First-principles data

formula & space group & system & functional & remark & result & lab value \\
\hline
Heusler HfInPd2 & - & - & rVV10 & - & calculated band gap 0.00 eV & band gap 0 eV (Heusler, a metal, no gap) \\
monoclinic As4Ge2K3Rb & Cm, no. 8 & uniaxially strained by +1% along [100] & PBEsol & - & frequency of the lowest Γ-point optical mode (negative values denote imaginary frequencies) 56.65 1/cm & - \\
cubic diamond (C) & - & biaxially strained by +2.4% in the (110) plane & r²SCAN & - & E(ε) − E(0) 23.96 meV/atom; mean in-plane stress σ∥ (positive = tensile) 27.49 GPa & - \\
tetragonal Au2CoSc3 & P4/mmm, no. 123 & - & BLYP & - & net magnetization 0.10 Bohr magnetons per atom & - \\
trigonal CaMn2P2 & P-3m1, no. 164 & uniaxially strained by +1.5% along [0001] & PBEsol+DMFT & - & largest persistent d-electron local moment in the paramagnet 2.965 μ_B; maximum instantaneous local moment of a d shell 3.273 μ_B & - \\
hexagonal AlGeY & P-62m, no. 189 & - & OFR2 & - & formation energy per atom -0.62 eV atom⁻¹ & - \\
NaAgGa2O4 & R-3m & 2 + 2 superlattice & PBEsol & - & median energy of optical transitions 5.314 eV & - \\
monoclinic Ge5P6Sn & Cm, no. 8 & - & rMS-RPBEl & doubtful: it includes the strain energy of another functional's geometry & formation energy per atom 0.04 eV atom⁻¹ & - \\
Al3NAs2 & I-4m2 & at 4 GPa & PET-OMat-S+D3(BJ) (machine-learned potential) & - & V/N 16.9 Å³/atom & - \\
monoclinic CTi2Zr & C2/m, no. 12 & - & MS-B86bl & - & D(E) averaged from about 0.2 eV below to about 0.2 eV above EF 0.894 states/eV per atom & - \\
monoclinic SSb4Se4Te & P2/m, no. 10 & - & vdW-DF2 & - & V/N 31.5 Å³/atom & - \\
VTa2NbC4 & Cmmm & - & PET-MAD-S 1.6 (machine-learned potential) & - & frequency of the lowest Γ-point optical mode (negative values denote imaginary frequencies) 58.30 1/cm & - \\
trigonal Au2Ge2MgSr & P-3m1, no. 164 & - & SCAN & - & calculated band gap 0.00 eV & - \\
tetragonal LaNRu2Si2 & I4/mmm, no. 139 & - & PBEsol & - & V/N 15.8 Å³/atom & - \\
orthorhombic Ga3In2P3Se3 & Pmm2, no. 25 & at the lattice parameters of In2Ga3P3S3 & r²SCAN & - & average nearest-neighbor distance 2.396 Å; average Se-site bond length (first coordination sphere) 2.531 Å & - \\
SnGe4Si & Imm2 & - & MACE-MPA-0 (machine-learned potential) & - & formation energy per atom 0.05 eV atom⁻¹ & - \\